Formula & Space group & Functional & Real part of the relative permittivity at 633 nm & ε2 at 633 nm \\
\hline
BaO8Ta5 & #83 & DFT (r2SCAN) & 11 & 6.8 \\
NY3Zn & #221 & DFT (r2SCAN) & 19 & 13 \\
GeInPt6 & #123 & DFT (r2SCAN) & 8.9 & 38 \\
AlGa3Sr3 & #12 & DFT (r2SCAN) & 0.23 & 18 \\
Ir4Mn3Ni & #47 & DFT (r2SCAN) & 5.2 & 39 \\
PdPtSb & P4/nmm & DFT (r2SCAN) & -4.1 & 18 \\
Co2Ga3Ru & #123 & DFT (r2SCAN) & -0.46 & 17 \\
Ca3Ga7Pt4 & #12 & DFT (r2SCAN) & -11 & 20 \\
Sr2YZn6 & #191 & DFT (r2SCAN) & -11 & 7.8 \\
Ti4Ga2CN & P-3m1 & DFT (r2SCAN) & 5.8 & 22 \\
AuGe4La2Pt3 & #115 & DFT (r2SCAN) & 0.36 & 14 \\
Ga7Y2 & #164 & DFT (r2SCAN) & -8.0 & 30 \\
AgPd4S & #15 & DFT (r2SCAN) & -0.28 & 19 \\
CaYMg2 & P4/mmm & DFT (r2SCAN) & -5.9 & 10 \\
MgZrAu2 & Fm-3m & DFT (r2SCAN) & -1.9 & 12 \\
ZrAl2Si & I4/mmm & DFT (r2SCAN) & 14 & 25 \\
TiVZn2 & #123 & DFT (r2SCAN) & 1.9 & 21 \\
Au2CuV & #123 & DFT (r2SCAN) & -9.8 & 24 \\
Mg3Ga8 & Immm & DFT (r2SCAN) & -0.68 & 32 \\
Sc2Zn3In3 & Pm & DFT (r2SCAN) & -2.7 & 25 \\
Ag5Ca2Mg & #139 & DFT (r2SCAN) & -9.1 & 9.4 \\
InLa5Ru2 & #140 & DFT (r2SCAN) & -7.1 & 26 \\
zirconium monoarsenide (ZrAs) & #225 & DFT (r2SCAN) & 2.8 & 8.6 \\
Cd2In2Li2NiPd & #115 & DFT (r2SCAN) & -5.1 & 13 \\
TiRhPtGa & I-4m2 & DFT (r2SCAN) & 18 & 23 \\
Al8BaSr3 & #160 & DFT (r2SCAN) & -8.8 & 17 \\
Ca2Mg3Pd & #166 & DFT (r2SCAN) & -13 & 6.3 \\
Ca2Ir2Si2C & C2/m & DFT (r2SCAN) & 2.6 & 13 \\
Ca2InIr2Zn3 & #8 & DFT (r2SCAN) & -12 & 22 \\
Ga2Mg & #65 & DFT (r2SCAN) & -42 & 25 \\
LaYRu2Zn & Imm2 & DFT (r2SCAN) & 2.0 & 20 \\
Rh4Sc2YZn & #166 & DFT (r2SCAN) & -2.8 & 13 \\